DFT results

At the r2SCAN+rVV10 level, ErBiCl$_6$ in Amm2 shows a shear modulus of 17 GPa and a Young's modulus of 43 GPa.
At the r2SCAN meta-GGA level, Sc3NiAl3Ge2 in P-62m shows a shear modulus of 78 GPa and a Young's modulus of 188 GPa.
At the r2SCAN meta-GGA level, CaLaCrVO$_6$ in Pc shows a shear modulus of 98 GPa and a Young's modulus of 250 GPa.
According to r2SCAN meta-GGA, MnNiP in Pnma has a shear modulus of 76 GPa and a Young's modulus of 193 GPa.
According to r2SCAN meta-GGA, Ti$_2$V$_2$Ni in I4/mmm has a shear modulus of 56 GPa and a Young's modulus of 151 GPa.
At the r2SCAN+U level, Tl2V3O8 in P4bm shows a shear modulus of 17 GPa and a Young's modulus of 46 GPa.
According to r2SCAN+rVV10, In$_2$GaSn in P4/mmm has a shear modulus of 7 GPa and a Young's modulus of 19 GPa.
At the r2SCAN meta-GGA level, rocksalt lanthanum monoselenide shows a shear modulus of 34 GPa and a Young's modulus of 88 GPa.
At the r2SCAN+rVV10 level, Zr$_4$GeTe$_5$ in C2/m shows a shear modulus of 38 GPa and a Young's modulus of 93 GPa.
At the r2SCAN meta-GGA level, Hf2ZrO in Cmmm shows a shear modulus of 90 GPa and a Young's modulus of 225 GPa.
At the r2SCAN meta-GGA level, CeOs$_4$B$_4$ in P4$_2$/n shows a shear modulus of 132 GPa and a Young's modulus of 341 GPa.
According to r2SCAN+rVV10, LaGaBiSb in C2221 has a shear modulus of 37 GPa and a Young's modulus of 92 GPa.